With DFT-r2SCAN, we obtain for LiCu2 in I4/mmm a phonon-limited resistivity at 300 K along the best direction of 3.30 μΩ cm, a ratio of the highest to the lowest resistivity by direction of 2.55, a phonon-limited resistivity at 77 K by Ziman's formula in r2SCAN of 0.56 μΩ cm, a rise of the phonon-limited resistivity with temperature at 300 K in r2SCAN of 0.39 % per K, a Drude lifetime of the electrons at 300 K in r2SCAN of 20.1 fs and a plasma energy in r2SCAN of 7.67 eV.
Calculations on Ho2MgZrAs4 in P4/mmm with a learned potential, Reuss's bound at 300 K, on a structure that the potential relaxed and DFT didn't yield a Reuss bulk modulus at 300 K by a learned potential of 85.3 GPa.
Calculations on AcTc4Sn2 in Cmmm with DFT-PBEsol yield a logarithmic mean energy of the phonons that couple of 16.2 meV and a product of λ and the phonons' mean square energy of 140 meV².
With r2SCAN+D4, we obtain for 1T-hafnium diselenide a volume of 26 Å³ per atom.
With DFT-r2SCAN, we obtain for PaSc2Zr4Ir3 in P4/mbm a density of 9.69 g/cm³, a cohesive energy of 6.49 eV/atom and a states at Fermi level of 0.699 per eV per atom.
With DFT-r2SCAN, we obtain for MnSn2F6 in Ccc2 a largest atomic moment of 4.24 μB, a magnetisation of 0.00 T and a lead of parallel spins over the best other order of -10 meV per magnetic atom.
Calculations on Ti2OsC in I4mm with DFT-r2SCAN yield a net magnetic moment of 0.0 μB per atom.
Calculations on trigonal antimony triiodide with the Bethe-Salpeter equation (on r2SCAN's bands) yield a binding energy of the lowest singlet exciton by the Bethe-Salpeter equation of 0.270 eV.
Calculations on Na7Pd4As in P3m1 with DFT-r2SCAN yield a mean ε2 of the transitions between bands from 800 to 2500 nm of 26.1, a mean absorption of a small sphere in water from 700 to 1350 nm of 9.4 μm² per μm³ and a mean absorption of a small sphere in water from 400 to 700 nm of 41.2 μm² per μm³.
Calculations on La2GeCl2 in R-3m (temperature: 300) with r2SCAN+D4 yield a share of the heat-carrying phonons' scattering that is by four-phonon collisions at 300 K by the Boltzmann equation in r2SCAN of 8 % and a free path beyond which half of the heat is carried at 300 K by the Boltzmann equation in r2SCAN of 35.2 nm.
With DD-r2SCANH with spin-orbit coupling, we obtain for Li5TaO5 in C2/m an excess of the least direct gap over the band gap by DD-r2SCANH of 0.07 eV.
With r2SCAN+U, we obtain for Li3CrF4 in P4/mmm a formation energy of -2.6 eV per atom.